First-principles data

Compound  Space group  System  Method  Result
NaTlZn2F6  Pmm2  -  DFT (PBEsol)  cell parameter a 4.058 Å; cell length b 8.114 Å; cell length c 4.071 Å; ρ_calc 5.849 g/cm^3; average distance from each atom to its closest neighbor 2.146 Å; shortest bond length from Tl to its first coordination sphere 2.862 Å
TiWAl  Fmm2  -1.6% uniaxial strain along [010]  DFT (PBEsol)  cell parameter a 4.620 Å; cell length b 13.74 Å; cell length c 8.804 Å; ρ_calc 9.223 g/cm^3; average distance from each atom to its closest neighbor 2.662 Å; shortest bond length from Ti to its first coordination sphere 2.672 Å